Calculated properties

[B2GP-PLYP-D3(BJ)//ωB97X-D3(BJ)] gaseous BiI3, name: bismuth triiodide (remark: not checked against measurements; probably a little low, as the bonds to iodine come out too short): E(neutral) − E(anion) with both at the neutral equilibrium geometry = 1.64 eV, anion vertical detachment energy = 3.51 eV
[r²SCAN-D4//ωB97X-D3(BJ)] gaseous InH2I, name: dihydridoiodoindium (remark: not checked against measurements; probably a little low, as the bonds to iodine come out too short): E(neutral) − E(anion) with both at the neutral equilibrium geometry = 0.66 eV, anion vertical detachment energy = 2.05 eV